* Cd2OTe (space group I-42d), (102) surface plane: DFT (r2SCAN) γ_surf 0.4 J/m^2
* CaBe8Cd7Sn16P32 (space group P-4), (112) surface: DFT (r2SCAN) (remark: may be polar) γ_surf 0.8 J/m^2
* magnesium zirconate (space group R-3), (10-14) surface plane: r²SCAN+rVV10 γ_surf 1.3 J/m^2
* Sr3(BO3)2 (space group R-3c), (01-12) surface: r²SCAN+rVV10 γ_surf 0.9 J/m^2
* Zn5SeS4 (space group I-4), (312) surface plane: DFT (r2SCAN) γ_surf 0.5 J/m^2
* Sr2ZnWO6 (space group P21/c), (10-1) surface: DFT (r2SCAN) γ_surf 1.0 J/m^2
* TiMoRe2 (space group Fm-3m), (110) surface plane: r²SCAN+rVV10 γ_surf 3.6 J/m^2
* Pt3CuAs8 (space group R-3), (10-11) surface plane: r²SCAN+rVV10 γ_surf 1.2 J/m^2
* Ti2MoZn (space group P4/mmm), (102) surface plane: DFT (r2SCAN) γ_surf 2.2 J/m^2
* double perovskite Sr2CaWO6 (space group P2_1/c), (11-3) surface plane: DFT (r2SCAN) γ_surf 1.2 J/m^2
* Mg2ZnTe3 (space group Cc), (33-1) surface plane: DFT (r2SCAN) γ_surf 0.4 J/m^2
* ZrAgZn (space group P6_3/mmc), (0001) surface plane: DFT (r2SCAN) γ_surf 1.6 J/m^2
* chrome carbide (space group Cmcm), (011) surface plane: DFT (r2SCAN) γ_surf 2.0 J/m^2
* Y3Zn2Al (space group P-3m1), (01-11) surface plane: r²SCAN+rVV10 γ_surf 1.4 J/m^2
* BaMg2V2O8 (space group P-3), (10-11) surface plane: r²SCAN+U γ_surf 0.5 J/m^2
* zinc-blende gallium bismuthide, (331) surface plane: DFT (r2SCAN) γ_surf 0.5 J/m^2